Simulation summary

PBEsol ΔSCF on r2SCAN geometries run on amorphous HfO2 between TiN(001) electrodes with 5.2 more O per nm², Hf atom (bonded to 5 O at 1.89 to 2.12 Å; 3.5 Å from the defect's centre; 3.4 Å into the amorphous HfO2 from the electrode's outer plane) at La on Hf's site (2.9 Å into the amorphous HfO2 from the electrode's outer plane) in a stack (remark: atoms' shifts narrowly missed their lab check; one small model of the interface; the stack has a lower, rebuilt form; includes a wider rearrangement of the stack; atoms move off their sites; the shift's zero is unsure by a few tenths of an eV; the frozen core made Hf's shifts 21% too large in test molecules) finished: core-level Hf 4f binding-energy shift (relative to the mean line 3 to 5.5 Å from the metal in the amorphous HfO2 without the defect) = -0.71 eV, initial-state part of the Hf 4f shift (relative to the mean line 3 to 5.5 Å from the metal in the amorphous HfO2 without the defect) = -0.81 eV, final-state (screening) part of the Hf 4f shift (relative to the mean line 3 to 5.5 Å from the metal in the amorphous HfO2 without the defect) = 0.10 eV
HSE06 on r2SCAN+rVV10 geometries run on polar orthorhombic (Pca21) ZrO2 with Y on 6.25% of the cation sites, compensating vacancies on 1.56% of the O sites and uncompensated vacancies on 1.56% of the O sites, stress-free, one quasi-random Zr30Y2O62 cell, uniform polarization reversal with oxygen crossing the cation planes, through Pbcm (remark: not checked against measurements) finished: switching barrier = 164.7 meV per formula unit
PBEsol on HSE06 geometries run on GaInO₄Zn (No. 10), Sn incorporated on the Ga sublattice next to an interstitial F atom, Ga and Zn ordered in rows, charge +1, spin 1/2, about Cs symmetry, nucleus: Zn with 4 O at 1.96 to 1.99 Å, 3.53 Å from the atom with the most spin, mean of 2 alike finished: quadrupole coupling eQVzz/h of ⁶⁷Zn = 8.40 MHz, net spin on the atom (in its Voronoi cell) = 0.012 electrons
PBE0-D3(BJ)/SMD//B3LYP-D4 run on breaking of the germanium-germanium bond in GeH₂(OH)-GeH₃ (a molecular model of germanium) by the HF₂⁻ ion in water, direct mechanism with no adduct intermediate, 3 additional explicit waters, etchant concentration 1 mol/L (remark: this method missed its lab check; the change with temperature is unreliable; the vibrations don't confirm a saddle; ωB97M-V's barriers for Ge and SiGe are far above those from measured etch rates) finished: log10 of the Eyring rate per bond in s⁻¹ (80 °C, 1 mol/L of etchant) = -7.7
B2GP-PLYP-D3(BJ)//ωB97X-D3(BJ) run on the gas-phase dissociation SiMeF3 → SiMeF2 + F (remark: not checked against measurements) finished: bond dissociation energy at 0 K = 6.99 eV
transition-state theory on r2SCAN+rVV10 run on bare TiN(100), reaction Ru(dmbd)(CO)3 → Ru(dmbd)(CO)2* + CO* (Ru(dmbd)(CO)3 = tricarbonyl(2,3-dimethylbutadiene)ruthenium) at a full inhibitor layer of acetic acid (bound by AcOH → C2H3O2* + ½ H2; 5.6 per nm²), 1.78 nm² cell, gas at 10 Pa (remark: not checked against measurements; from a constrained structure, not a true saddle; its electronic state is in doubt; the final products' energy is unknown; with estimated vibrations) finished: log10 of the net rate per site in s⁻¹, ignoring competing reactions (150 °C) = -37.0, log10 of the net rate per site in s⁻¹, ignoring competing reactions (250 °C) = -30.5, log10 of the net rate per site in s⁻¹, ignoring competing reactions (350 °C) = -26.0
RPBE//rev-vdW-DF2 run on the reaction Ta(CH3)2* → Ta(CH3)* + CH3* on N-terminated ε-TaN(10-11) (remark: this method puts whole depositions too far uphill) finished: reaction energy (each species adsorbed separately) = 0.04 eV
r2SCAN run on diamond cubic Si (No. 227), substitutional N dopant next to an interstitial F atom, charge 0, C1 but nearly Cs symmetry, local vibrational mode: the 3rd highest of 3 finished: isotope shift of the harmonic wavenumber (¹⁵N in place of ¹⁴N at the defect's N) = -17.6 cm-1, isotope shift of the harmonic wavenumber (³⁰Si in place of ²⁸Si at a Si 1.84 Å from the defect's N) = -2.5 cm-1
rev-vdW-DF2 with HSE06 band edges run on HfO₄Zr (No. 65), Al incorporated on the Hf sublattice, chemical potentials referenced to the elemental phases (remark: not checked against measurements) finished: formation energy with Fermi level in mid gap = 2.71 eV, most stable charge with Fermi level in mid gap = -1 e
LAK on r2SCAN geometries run on amorphous Ga2O3, O atom (bonded to 4 Ga; 3.07 Å from the defect) at interstitial H (charge +1; as a hydroxyl; nearest metals Ga at 2.5 Å, Ga at 2.6 Å, Ga at 2.9 Å, Ga at 3.0 Å and Ga at 3.3 Å) (remark: such values missed their lab check; a learned potential made the glass) finished: quadrupole coupling C_Q of ¹⁷O = 3.49 MHz
PBEsol run on ZnO (wurtzite), Mg content 16.7% of cation sites, film orientation (0001), biaxial strain +1%, one Zn₄₀Mg₈O₄₈ SQS, switching path: uniform, via layered hexagonal (remark: not checked against measurements) finished: switching barrier = 173.6 meV per formula unit, energy of the reversed state relative to the start, with the dopants left in place = -0.1 meV per formula unit
HSE06 on r2SCAN+rVV10 geometries run on monoclinic (P21/c) HfO2 with Y on 12.5% of the cation sites and compensating vacancies on 3.12% of the O sites, with the dopants filling adjacent cation planes in turn, normal to the polar phase's a axis, unstrained Hf₂₈Y₄O₆₂ supercell (remark: not checked against measurements) finished: computed band gap (counting any defect levels) = 5.22 eV